First-principles data

ZrCo5 (F-43m) by DFT-PBE → magnetic moment per atom 1.11 μB per atom
TlSc2AsSe2 (P-3m1) by rev-vdW-DF2 → mean atomic volume 23.8 Å³ per atom
CsCrO3Cl (caesium chlorochromate) (R3m) by DFT-PBE → magnetic moment per atom 0.00 μB per atom
RbCaAlF6 (F-43m) by r²SCAN0 → computed lowest direct bandgap 10.86 eV, theoretical density 3.30 g/cc, formation energy ΔEcp relative to the most competing phases 33 meV atom⁻¹
RbTlCl2 (Pmma) by HSEsol → mean atomic volume 30.6 Å³ per atom
TlLaO2 (R-3m) by r²SCAN+rVV10 → mean atomic volume 19.0 Å³ per atom
CrO(OH) (chromium(III) oxyhydroxide) (R3m) by G0W0@r²SCAN → minimum direct quasiparticle gap within a single spin channel (G_0W_0, r²SCAN starting point) 4.35 eV, CBM spin splitting (G0W0, r²SCAN starting point) 0.00 eV, QP gap Eg from r2SCAN-based G0W0 4.31 eV, exchange splitting of the valence band maximum from G₀W₀ on top of r²SCAN 0.00 eV [expt.: CrO(OH) (phase not stated): optical gap 3.0 eV (n-type inner layer of passive film on Cr, pH 8.5 buffer, photocurrent spectroscopy)]
NaAl(SO4)2 (C2) by DFT-r2SCAN → computed energy gap 6.23 eV
KMn2O3 (Immm) by r²SCAN+U (remark: the magnetic order is undecided) → maximum local magnetic moment 3.71 Bohr magnetons, μ_0M_s 0.00 T, magnitude of the spin polarization at the Fermi level 0.0 %, energetic preference for ferromagnetism over the lowest-lying alternative ordering -1 meV per magnetic atom
LaNiIr4 (P-6m2) by DFT-r2SCAN → magnetic moment per atom 0.00 μB per atom
GdCl2 (gadolinium(II) chloride) (R3m) by HSE06+D3 → maximum local magnetic moment 7.29 Bohr magnetons, μ_0M_s 1.24 T, energetic preference for ferromagnetism over the lowest-lying alternative ordering 0.0 meV per magnetic atom
Zr2VCr2Al (Cmcm) by DFT-r2SCAN → maximum local magnetic moment 2.69 Bohr magnetons, μ_0M_s 0.06 T, magnitude of the spin polarization at the Fermi level 3 %